Calculated properties

With ωB97M-V//ωB97X-D3(BJ), we obtain for the gas-phase dissociation Hthd⁺ → (CH3)3CCCHC(O)C(CH3)3⁺ + OH (parent molecule: 2,2,6,6-tetramethyl-3,5-heptanedione (enol)) (remark: not checked against measurements) a D(0 K) of 3.72 eV.
Calculations on the gas-phase dissociative ionization e⁻ + PH(iPr) → P(iPr) + H⁺ + 2 e⁻ with r²SCAN-D4//ωB97X-D3(BJ) (remark: not checked against measurements) yield a thermochemical reaction threshold ΔE(0 K) of 16.79 eV.
With RPBE//r²SCAN+rVV10, we obtain for the reaction Hf(NH3)* + 4 F* → Hf vacancy + HfF4(NH3)(g) at a top Hf atom (originally bonded to 6 F) on amorphous HfF4 (surface unit cell of 1.39 nm²) (remark: not checked against measurements; one site of one small amorphous model) an E_des of the etch product of 0.94 eV.
Calculations on Li adatom on free-standing monolayer 2H-MoTe2 with rev-vdW-DF2 (remark: a carrier spreads over the cell; such values missed their lab check) yield a transition level ε(1+/0) measured from the VBM of 0.81 eV, a transition level ε(1+/0) measured down from the CBM of 0.30 eV, a vacuum-aligned ε(+1/0) of -4.27 eV, a transition level ε(0/1-) measured from the VBM of 1.41 eV, a transition level ε(0/1-) measured down from the CBM of -0.30 eV and a vacuum-aligned ε(0/-1) of -3.67 eV.
With r²SCAN+rVV10, we obtain for a surface Ni atom (bonded to 6 Al and 4 Ni, and to S of the adsorbate; 0.1 Å above the adsorbate-free surface's top heavy atom) beside intact adsorbed H2S on bare (110) face of NiAl (coverage 1.08 × 10¹⁴ cm⁻²) a min. Ni-Al bond distance of 2.51 angstrom, a maximum Ni–Al bond length of 2.54 angstrom, a length of the shortest nickel–nickel bond of 2.90 angstrom, a length of the longest nickel–nickel bond of 2.95 angstrom and a bond length between surface Ni and adsorbate S of 2.26 angstrom.
Calculations on Sb on Al's site in zinc-blende AlP [F-43m] (neutral) with r²SCAN + T-matrix and Boltzmann transport (remark: this method missed its lab check) yield a lattice heat conductivity for 1 × 10¹⁷ defects per cubic centimetre at 300 K of 105 W/m·K, a lattice thermal conductivity κL (300 K, 1e18 defects/cm³) of 97.8 W/m·K, a lattice thermal conductivity κl (300 K, 1e19 defects/cm³) of 72.1 W/m·K, a kph (300 K, defect conc. 1e20 cm⁻³) of 29.6 W/m·K and a lattice thermal conductivity at 300 K for a defect concentration of 1 × 10²¹ cm⁻³ of 7.51 W/m·K.
With r²SCAN+rVV10//rev-vdW-DF2, we obtain for the H-transfer step from adsorbed CH3CNHC to the Ru(10-15) surface, CH3CNHC* → CH3CNC* + H* (remark: not checked against measurements) a reaction energy relative to isolated adsorbed species, without coadsorbate interactions of -0.10 eV.
With HSE06 on r²SCAN geometries, we obtain for an O atom (bonded to 2 Ga and 1 Zn; 3.61 Å from the defect) at an O vacancy (charge 0; the missing O was bonded to 3 Ga; nearest metals Ga at 1.5 Å, Ga at 1.7 Å, Ga at 2.3 Å, Ga at 3.1 Å and Zn at 3.1 Å) in non-crystalline In–Ga–Zn oxide with [In]:[Ga]:[Zn] = 1:4:1 (remark: such values missed their lab check; a learned potential made the glass; the sign means little, as η is near 1) an oxygen-17 quadrupolar coupling C_Q of 5.24 MHz.
With PBE0-D3(BJ), we obtain for the gas-phase reaction GeMe3(tBu) → GeMe3 + tBu a bond dissociation enthalpy (BDE) at 298 K of 282.5 kJ/mol and a molar reaction entropy Δ_rS_m at 298 K and 1 bar of 206 J/(mol K).
With r²SCAN on HSE06 geometries, we obtain for an arsenic-for-aluminum substitution in alpha-Al2O3 [R-3c] (charge -3, spin 1/2, about C1 symmetry, nucleus: Al with 6 O at 1.83 to 1.98 Å, 4.56 Å from the atom with the most spin) (remark: this charge is never the stable one) an aluminum-27 nuclear quadrupole coupling eQV_zz/h of -2.98 MHz and an integrated spin magnetization in the atom's Voronoi volume of 0.006 electrons.
With DFT (r2SCAN), we obtain for hydrogen in an interstitial position complexed with hydrogen in an interstitial position in Ge (at the measured lattice, charge 0, Cs symmetry, atom: the other of the defect's two H, with 1 H as neighbours) (remark: the cell may be too small) a largest principal self-force constant with all other atoms frozen of 31.2 eV/Å², an intermediate principal value of the onsite force-constant tensor Φii (all other atoms clamped) of 1.19 eV/Å², a smallest eigenvalue of the on-site force-constant matrix with all other atoms held fixed of 0.73 eV/Å² and a H − D isotopic difference in harmonic zero-point vibrational energy (ZPVE) of 56 meV.
With harmonic transition-state theory on RPBE//rev-vdW-DF2, we obtain for the reaction AlH2(EtCp)* → AlH2* + (EtCp)* on Al/Co-terminated CoAl(110) (remark: the saddle has no imaginary mode on a rigid slab; may include the slab's own magnetism) a log10(kf/s⁻¹) at 200 °C of 9.4, a log10(kf/s⁻¹) at 300 °C of 10.1, a log10(kf/s⁻¹) at 400 °C of 10.6, a log10(k_rev/s⁻¹) at 300 °C, per site at unit coverages of 6.7 and a log10 of the fraction of gas-phase collisions with the surface that lead to reaction at 300 °C of 0.0.
Calculations on tris(cyclopentadienyl)lanthanum adsorbed on amorphous SiO2 with 4.1×10¹⁴ OH/cm² (10 Pa gas pressure, 1.45 nm² cell) with transition-state theory on optB88-vdW//r²SCAN+rVV10 (remark: not checked against measurements; one patch of a glass that a learned potential made; the slab has a lower form) yield a log10(θ) at adsorption-desorption equilibrium for the intact molecule, 250 °C, reactions ignored of 0.0.
Calculations on the Cl-transfer step from adsorbed SiCl2 to the Mo(110) surface, SiCl2* → SiCl* + Cl* with harmonic transition-state theory on rev-vdW-DF2 (remark: this method missed its lab check on barriers; further bonds break past the saddle) yield a log10(kf/s⁻¹) at 200 °C of 12.5, a log10(kf/s⁻¹) at 300 °C of 12.5, a log10(kf/s⁻¹) at 400 °C of 12.5, a log10(k_rev/s⁻¹) at 300 °C, per site at unit coverages of 1.2 and a log10 of the fraction of gas-phase collisions with the surface that lead to reaction at 300 °C of 0.0.
Calculations on one Xe atom in organosilicate glass (SiCOH) with CH2 as a quarter of its bridges (modelled as Si32C16O48H32) (at one cell's bottleneck, in a ring of 8 Si, 1 C and 7 O atoms, centred 1.81 Å from the nearest atom of the undisturbed glass, closest contact Xe to H 2.71 Å, at the transition state) with r²SCAN+rVV10 (remark: the glass is a bond-switching model) yield a highest harmonic frequency from the guest-only partial Hessian of 120 1/cm and a harmonic vibrational frequency of the guest's 2nd highest mode with the glass atoms frozen of 80 1/cm.
With r²SCAN-D4/SMD//B3LYP-D4 with no outer waters, we obtain for the aqueous conversion of [Hf(SO4)(H2O)7]²⁺ (square antiprismatic, singlet, ligand bound by 1 sulfuryl O) to [Hf(HSO4)(OH)(H2O)6]²⁺ (square antiprismatic, singlet, ligand bound by 1 sulfuryl O, protonated at sulfuryl O) (balanced by liquid water; ligand, in any protonation state: sulfate) (remark: not checked against measurements) a ΔG°(25 °C) of 9.4 kJ/mol.